Computed values

Task: estimate the PBEsol result for intermetallic Zr<sub>3</sub>Ta<sub>2</sub>BeGa<sub>3</sub> (space group P6<sub>3</sub>/mcm).
Answer: net spin moment 0.0 Bohr magnetons per atom

Task: estimate the r2SCAN result for a neutral Ag vacancy defect (v<sub>Ag</sub>) in intermetallic Zr<sub>5</sub>AgHg<sub>2</sub> (space group I4/mmm) (under silver-rich conditions).
Answer: defect formation enthalpy ΔH<sub>f</sub> 1.4 eV

Task: estimate the r²SCAN+rVV10 result for Cs<sub>3</sub>Rb<sub>2</sub>AgP<sub>2</sub> (cesium rubidium silver phosphide) (space group P6<sub>3</sub>/mmc).
Answer: calculated density 4.01 g cm⁻³, E<sub>compound</sub> − E<sub>competing</sub> phases 13 meV per atom and atomisation energy per atom 2.15 eV per atom

Q: What does r2SCAN give for a (100)-oriented surface of Mg<sub>17</sub>Zn<sub>5</sub>Ga<sub>2</sub>Se<sub>24</sub> (magnesium zinc gallium selenide) (space group Pm)?
A: The E<sub>surf</sub> is 0.6 J/m2.

Task: estimate the r²SCAN+rVV10 result for the (130) surface of ThSi (space group Cmcm).
Answer: E<sub>surf</sub> 1.5 J/m2

Task: estimate the r²SCAN+rVV10 result for a (0001)-oriented surface of ordered GaSe<sub>0.5</sub>S<sub>0.5</sub> (space group P321).
Answer: E<sub>surf</sub> 0.1 J/m2

Task: estimate the an optimally tuned hybrid with spin-orbit coupling result for β-Ga2O3 (space group C2/m).
Answer: calculated energy gap 5.1 eV
Experiment gives it a band gap of 4.9 eV (monoclinic).

Task: estimate the BEEF-vdW against the same mixture relaxed again result for CaY2Sb3 (space group Immm) (compare: mixture).
Answer: BEEF-vdW decomposition energy ΔE<sub>d</sub> (compound minus competing-phase mixture) 60 meV per atom